surface reaction CH2OH_ads → CH2_ads + OH_ads over Ru(10-11); optB88-vdW//rev-vdW-DF2 (remark: not checked against measurements); energy change of the surface reaction, each species adsorbed on its own -1.12 eV